transition state in the aqueous cleavage of the Zr-O bond of Zr(OH)3-OSi(OH)3 (a cluster model of a silicate of Zr) by OH⁻, 3 further explicit waters, etchant at 1 mol/L, hydrolysis; at this point: Zr-O breaks by B3LYP-D4/C-PCM -> Zr–O(leaving group) distance 3.238 Å, magnitude of the imaginary vibrational frequency 74 1/cm